Computed values

With transition-state theory on optB88-vdW//r²SCAN+rVV10 (no better than guessing on published processes), we obtain for the initial uptake of tricarbonyl(trimethylenemethane)ruthenium after the inhibitor thiophene (100 Pa; a layer with a one-molecule gap in each cell wherever it stays) on bare Ru(0001) versus amorphous SiO2 with 4.1 OH per nm² (precursor at 10 Pa) (remark: r2SCAN+rVV10 missed its lab check on sticking probabilities; first steps on ideal surfaces, not a film's selectivity; one patch of a glass that a learned potential made; the limits are for a further step that takes 1 s or no time; the reference surface relaxed to a lower form; the slab has a lower form; this approach missed its lab check on selectivity; uptake on Ru(0001) is rough) a lower limit of log10 of the uptake rate on Ru(0001) over that on SiO2 (250 °C) of 3.1, a lower limit of log10 of the uptake rate on Ru(0001) over that on SiO2 (350 °C) of 2.7, a upper limit of log10 of the uptake rate on Ru(0001) over that on SiO2 (250 °C) of 5.3 and a upper limit of log10 of the uptake rate on Ru(0001) over that on SiO2 (350 °C) of 6.6.